We ran SevenNet-0+D3(BJ) (machine-learned potential) on Zn_Hg in ordered Mg0.5Hg0.5In2S4 (F-43m, cubic) (on 1 of 4 sublattice sites) and found that its ΔE_sub is -1.16 eV.
We ran PBE+D3(BJ) on Ge substituting for In (next to 1 In and 3 Te) in In3GaTe2Se2 (P3m1) (1 in 12) and found that its ΔE_sub is 0.97 eV.
We ran PET-OMat-S (machine-learned potential) on Mo_Nb in ordered Ta0.5Nb0.5C (P-3m1, trigonal) (on 1 of 8 sublattice sites) and found that its ΔE_sub is 0.77 eV.
We ran PET-OMat-S (machine-learned potential) on P_S (site 3 of 3) in Sn2NbS6 (P-3m1, trigonal) (on 1 of 24 sublattice sites) (remark: doubtful: it includes the strain energy of another functional's geometry) and found that its ΔE_sub is 1.16 eV.
We ran DFT-PBEsol on P_As in α-Rh2As (on 1 of 8 sublattice sites) and found that its ΔE_sub is -1.04 eV.
We ran DFT-PBEsol on Ta_Nb in rhombohedral potassium niobate (on 1 of 9 sublattice sites) and found that its ΔE_sub is -0.65 eV.
We ran DFT-PBEsol on Sc_Ti in rock-salt titanium carbide (on 1 of 16 sublattice sites) and found that its ΔE_sub is 1.32 eV.
We ran PET-OMat-S (machine-learned potential) on Se_As (site 2 of 3) in ordered GaP0.4As0.6 (Cm, monoclinic) (on 1 of 9 sublattice sites) and found that its ΔE_sub is -0.09 eV.
When Cu_Pb (next to 5 S and 1 Te) in Pb7S5Te2 (P-1, triclinic) (on 1 of 14 sublattice sites) is calculated with DFT-r2SCAN, the ΔE_sub is 1.66 eV.
When Ti_Hf (site 1 of 3) in Nb2TaHf3N6 (P3m1, trigonal) (on 1 of 12 sublattice sites) is calculated with MACE-MPA-0 (machine-learned potential), the ΔE_sub is 0.04 eV.
When N_O in C-type gadolinium oxide (on 1 of 24 sublattice sites) is calculated with r2SCAN+D4 (remark: doubtful: it includes the strain energy of another functional's geometry), the ΔE_sub is 5.74 eV.
We ran r2SCAN+rVV10 on In substituting for Ti in 1T-TiSe2 (P-3m1) (1 in 9) and found that its ΔE_sub is 3.19 eV.